Simulation summary

When the F_i defect in La3Co (Pnma, no. 62) is calculated with r²SCAN, the binding energy of one added F atom is 5.65 eV, the volume that one added F atom takes up is 3.4 Å³ and the change of the cell's net moment with one F atom added is 0.58 μB. We ran r²SCAN+D4 on rhombohedral bismuth(III) telluride and found that its net moment is 0.00 μB per atom. We ran G0W0 from r²SCAN (with r²SCAN's spin-orbit coupling added) on Sr8Bi5I (I-4, no. 82) and found that its computed least direct gap by G0W0 with spin-orbit coupling is 0.99 eV and its computed excess of the least direct gap over the band gap by G0W0 with spin-orbit coupling is 0.00 eV. We ran r²SCAN on CaCu4Ag (Cmmm, no. 65) and found that its net moment is 0.00 μB per atom. When GdCoAl5 (P4/mmm) is calculated with r²SCAN+rVV10, the shear modulus is 80 GPa and the Young's modulus is 189 GPa. When the O_i defect in TiPtSi (Pnma, no. 62) is calculated with BEEF-vdW, the binding energy of one added O atom is 1.81 eV, the volume that one added O atom takes up is 8.5 Å³ and the change of the cell's net moment with one O atom added is 0.00 μB. We ran r²SCAN on Ni3ZnB2(001) (C2/m, no. 12) (remark: on (001), next to Ni and Zn) and found that its energy of H2's fragments side by side in r2SCAN is -0.18 eV. We ran r²SCAN on Ca3Os4Si4 (I-43m, no. 217) and found that its volume is 18.7 Å³ per atom. When Pd5GaAs(100) (P4/mmm, no. 123) is calculated with RPBE, the adsorption energy of H by RPBE is -0.03 eV. When silver(I) molybdate(100) (Fd-3m, no. 227) is calculated with HSE06, as a correction to r²SCAN+rVV10, the ionisation energy by HSE06 is 6.97 eV and the electron affinity by HSE06 is 3.39 eV. We ran r²SCAN+rVV10 on alpha-tantalum hemicarbide and found that its net moment is 0.00 μB per atom. When ZrSi2-type hafnium disilicide is calculated with r²SCAN+rVV10, the density is 8.08 g/cm³, the energy above competing phases is -2 meV/atom, the cohesive energy is 6.03 eV/atom and the states at Fermi level is 0.20 per eV per atom. Experimentally, HfSi2 (Cmcm) has a density of 8.03 g/cm³ (theoretical density). We ran an optimally tuned hybrid (PBE-based) on BaCu2O2 (I41/amd, no. 141) and found that its tuned share of exact exchange at short range is 25.8 % and its spread of the Wannier function that it's tuned on is 1.16 Å². When LiTi7Al24 (P4/mmm) is calculated with r²SCAN, the volume is 15.7 Å³ per atom. When B16PoSe15 (Cm) is calculated with r²SCAN+D4, the volume is 16.8 Å³ per atom. When Ti3S (Cmcm) is calculated with RPBE (remark: −2.56 eV on another face), the adsorption energy of OH by RPBE is -1.95 eV. When MgGe2Se4 (R3m, no. 160) is calculated with r²SCAN+rVV10, the computed band gap is 0.00 eV. We ran HSEsol on Y7In8GaTe16 (R-3m, no. 166) and found that its energy of formation is -1.01 eV per atom. When Ca4ZnO5(10-110) (R-3m, no. 166) (against: CdTe) is calculated with HSE06, as a correction to r²SCAN+rVV10, the ionisation energy by HSE06 is 5.21 eV and the electron affinity by HSE06 is 0.23 eV. When the (001) surface of KLaSi(CN2)4 (P21212) is calculated with r²SCAN, the surface energy is 0.29 J/m². When CaPd2Zn9 (I41/amd) is calculated with r²SCAN, the density is 7.37 g/cm³, the energy above competing phases is 14 meV/atom, the cohesive energy is 2.31 eV/atom and the states at Fermi level is 0.44 per eV per atom. When ordered Hf0.5Ti0.5W2 (F-43m, no. 216) is calculated with r²SCAN, the net moment is 0.00 μB per atom. When Fe2Al3 (I4/mmm) is calculated with GGA-PBEsol, the bulk modulus is 166 GPa. When Ni15FeSi8O32 (C2/m) is calculated with r²SCAN+U, the bulk modulus is 223 GPa.